According to r2SCAN with HSE06 band edges, the Cu$_{i}$ defect in orthorhombic YF$_3$ (remark: further charges may be stable) has an unpaired-electron count n$_{unp}$ at a net charge of +3 of 2, an unpaired-electron count n$_{unp}$ at a net charge of +2 of 1, an unpaired-electron count n$_{unp}$ at a net charge of +1 of 0.00 and an unpaired-electron count n$_{unp}$ at a net charge of -1 of 0.00.